DFT results

Within r2SCAN meta-GGA, O7 P2 Pd2 in C2/c, #15 is found to have a static dielectric constant used in the polaron calculation of 6.3.